First-principles data

compound	case	functional	remark	result
OSG network (SiCOH) of composition Si32C16O48H32 whose bridging units are 25% CH2	reaction Si-C + H2O → Si-OH + H-C of one molecule with one Si-C bond, a single 1.86 Å bond, picked for its low TS energy, between the attacked Si (bound to 3 O, 1 C) and the leaving C (bound to 2 H, 2 Si, angles to the bond 110°, 110°, 112°)	transition-state theory on r²SCAN+rVV10	not checked against measurements; the glass is a bond-switching model; no tunnelling or back reaction	log10 of the prefactor in s⁻¹ (including the zero-point term, 900 °C) 11.3
planar-constrained hexagonal h-GaN with 16.7% of the cations replaced by Mg and 16.7% by Si	zero pressure, one Ga32Mg8Si8N48 SQS	r²SCAN+rVV10	-	mean Bader charge of Ga 1.70 e; mean Bader charge of Mg 1.71 e; mean Bader charge of Si 3.12 e; mean Bader charge of N -1.94 e